DFT results

compound  space group  case  functional  remark  net spin magnetization integrated over the cell [Bohr magnetons]  largest single-site spin moment (m_max) [Bohr magnetons]
Al3P2As  P-4m2  neutral aluminum monovacancy (V_Al) (site 4 of 4), calculated in a cell of 48 atoms  r2SCAN  doubtful  0.111  0.014
Cu2TeBr6  R-3  neutral bromine monovacancy (V_Br), calculated in a cell of 36 atoms  LDA  -  1  0.501
LiNbO3-type zinc metatitanate  R3c  bismuth-on-titanium substitution (Bi_Ti), 1 of 8 replaced  PBEsol  -  0.926  0.121
AlSnO3  P-31m  zinc-on-aluminum substitution (Zn_Al), 1 of 6 replaced  r²SCAN+D3(BJ)  -  1  0.161